First-principles data

- AgBiCoF₆ (P3̄1c, trigonal): r2SCAN+U Co 3d orbital occupancy per atom 7.1, normalized first moment of the occupied Co 3d projected density of states about the VBM -2.58 eV, F 2p orbital occupancy per atom 5.7, normalized first moment of the occupied F 2p projected density of states about the VBM -4.23 eV
- Sc₂Rh₅InSi₂ (P4/mbm, tetragonal): DFT-r2SCAN In 5p orbital occupancy per atom 2.2, barycentre of the filled part of the In 5p band referenced to the Fermi energy -3.37 eV, Si 3p orbital occupancy per atom 2.7, barycentre of the filled part of the Si 3p band referenced to the Fermi energy -4.78 eV